Calculated properties

Q: What does RPBE//rev-vdW-DF2 give for the Mo(111) surface reaction step N(CH$_3$)$_2$(s) + H$_2$O(s) → HN(CH$_3$)$_2$(s) + OH(s), with (s) denoting an adsorbed surface species?
A: The ΔE‡ from the separately adsorbed reactants is 0.34 eV.

Task: estimate the rev-vdW-DF2 result for the reaction CH3NCCH* + O* → CH2NCCH* + OH* on Ru(10-11) (remark: this method missed its lab check).
Answer: ΔE‡ from the separately adsorbed reactants 1.63 eV